First-principles data

DFT (PBEsol) run on diffusion of O along the coincidence interface between Al(111) and Ti-terminated TiN(111), matched at 13:12 surface cells, rotated by 16.1°, TiN strained by -1.7% and -1.7% (remark: the same calculation in r2SCAN missed its lab check; an idealized interface) finished: migration barrier of the interstitial O (along [-101]) = 0.95 eV, migration barrier of the interstitial O (along [1-21]) = 0.95 eV
r2SCAN meta-GGA run on O diffusion along the Σ11 [11̄0] symmetric tilt boundary with a (113) boundary plane in fcc Ag (remark: this method missed its lab check) finished: migration barrier of the interstitial O (along [1-10]) = 0.71 eV, migration barrier of the interstitial O (along [33-2]) = 0.78 eV
DFT (PBEsol) run on oxygen diffusing along a symmetric Σ3 (112)[11̄0] tilt grain boundary in BCC niobium (remark: the same calculation in r2SCAN missed its lab check) finished: migration barrier of the interstitial O (along [1-10]) = 1.53 eV, migration barrier of the interstitial O (along [11-1]) = 1.53 eV
RPBE run on O diffusion along the coincidence interface of Ru(0001) with Ta-terminated WC-type TaN(0001), matched at 16:13 surface cells, rotated by 13.9°, TaN strained by 2.2% and 2.2% (remark: the same calculation in r2SCAN missed its lab check; an idealized interface) finished: migration barrier of the interstitial O (along [2-1-10]) = 1.95 eV, migration barrier of the interstitial O (along [01-10]) = 1.95 eV